rutile zinc(II) fluoride, at 16 GPa by HSE06 => computed lowest direct band-gap energy E_dir 6.237 eV [experiment: ZnF2 (P42/mnm) at ambient pressure: band gap 7.0 eV]
LuScInN3 (#107) by LDA (VWN) => effective mass of electrons 0.23 mₑ